Computed values

- AuCd (space group P-6m2): GGA-PBEsol volumetric mass density 14.02 g cm⁻³, avg. NN distance r_NN 2.888 Å, a-axis length 3.036 Å, unit cell dimension c 4.590 Å, shortest Au nearest-neighbor distance 2.888 Å; vs experimental value: AuCd (trigonal, P31m): density 14.02 g/cm³ (298 K, X-ray density, X-ray diffraction)
- Sr2Ti2P2OF2 (space group I4/mmm): r²SCAN volumetric mass density 4.183 g cm⁻³, avg. NN distance r_NN 2.347 Å, a-axis length 4.006 Å, unit cell dimension c 19.14 Å, avg. NN distance at the P site (4 neighbors) 2.624 Å
- PbSrTi2O6 (space group P4/mmm): GGA-PBEsol volumetric mass density 6.750 g cm⁻³, avg. NN distance r_NN 2.116 Å, a-axis length 5.530 Å, unit cell dimension c 3.914 Å, avg. NN distance at the Pb site (12 neighbors) 2.776 Å
- RbSrI3 (space group Pnma): GGA-PBEsol volumetric mass density 4.258 g cm⁻³, avg. NN distance r_NN 3.318 Å, a-axis length 9.956 Å, b lattice parameter 4.821 Å, unit cell dimension c 18.00 Å, avg. NN distance at the Sr site (6 neighbors) 3.262 Å